Computed values

crystal	case	method	density of states within about 0.2 eV of the Fermi level [states/eV per atom]
fcc Ag (111) surface	film thickness 12.0 Å	WC	0.291